At the r2SCAN level, LaRuGeSi2 in I4mm, No. 107 shows a La 5d contribution to N(E_F) in states per eV per La atom of 0.28, a La 4f contribution to N(E_F) in states per eV per La atom of 0.10, a Ru 4d contribution to N(E_F) in states per eV per Ru atom of 0.55, a Ge 4s contribution to N(E_F) in states per eV per Ge atom of 0.024, a Ge 4p contribution to N(E_F) in states per eV per Ge atom of 0.27 and a Si 3p contribution to N(E_F) in states per eV per Si atom of 0.19. According to r2SCAN, MgCuAu4 in C2/m, No. 12 has a ratio of absorption cross-section to particle volume for a small sphere suspended in water at wavelengths of 400 to 700 nm of 28 μm²/μm³ and a ratio of absorption cross-section to particle volume for a small sphere suspended in water at wavelengths of 700 to 1350 nm of 2.2 μm²/μm³. At the r2SCAN+rVV10 level, Pb3O2(SO4) in Cmcm shows an average QTAIM atomic volume of Pb of 25.9 Å3, an average QTAIM atomic volume of S of 3.5 Å3 and an average QTAIM atomic volume of O of 15.6 Å3. At the r2SCAN shifted to the HSE06 gap level, SrReF6 in R-3, No. 148 shows a refractive index extrapolated to infinite wavelength of 1.47, an optical permittivity ε_opt of 2.17, a real refractive index (589 nm) of 1.48, a long-wavelength Δn of 0.012, a birefringence at 589 nm of 0.013 and an Abbe no. of 70.